- Ag-Al compound AgAl4 [P-6m2], +2% equibiaxial strain in (11-20): EAM (force field) (remark: doubtful: it relaxed to a cell whose proportions differ from the given one's by over 8%) volume 17 Å³/atom